DFT results

WC-type VN in P-6m2, (21-31) surface | r²SCAN | surface energy 3.51 J/m2
rhombohedral Mg3 Mo3 N10 W2 in R3m, (0001) surface | r²SCAN (remark: may be polar) | surface energy 2.24 J/m2
BiSbO2S in Cmc21, (010) surface | r²SCAN | surface energy 0.42 J/m2
orthorhombic Ga6 Rh1 in Ccce, (111) surface | PBEsol | surface energy 0.81 J/m2
CsIn2SbAs in Pnma, (102) surface | r2SCAN+rVV10 | surface energy 0.43 J/m2
tetragonal Be1 O6 Ta2 in P4_2/mnm, (101) surface | r²SCAN (remark: perhaps lowered by a distortion) | surface energy 0.70 J/m2
orthorhombic Al3 Cu1 Sb2 Te2 in Pmc2_1, (010) surface | r²SCAN | surface energy 0.17 J/m2
half-Heusler TaCoSb, (111) surface, spin-unpolarized | r²SCAN | surface energy 1.22 J/m2